crystal & symmetry & system & method & V/N [Å³/atom] \\
\hline
CrTi$_5$ & No. 65 & - & SevenNet-0 (machine-learned potential) & 16.2 \\
CaZrSiGeO7 & P1 & -1.6% biaxial strain in the (001) plane & rigid-ion Morse (force field) & 12.9 \\